* am-HfO$_2$ with a surface OH concentration of 6.7 per nm², F atom (bonded to C) of intact adsorbed CF2, coverage 0.84 per nm²: r2SCAN ΔSCF on r2SCAN+rVV10 geometries (remark: not checked against measurements; one small patch, and a learned potential made the glass; partly dissociated, with a bond stretched by over 18%; at best metastable, as a reacted form is lower; a bond of the surface opens) ΔBE(F 1s) vs. F bonded to C in CF$_2$(g) -4.79 eV, initial-state contribution to the F 1s core-level shift relative to F bonded to C in gas-phase CF$_2$ -2.76 eV, final-state term of ΔBE(F 1s) vs. gas-phase CF$_2$ (reference F bonded to C) -2.03 eV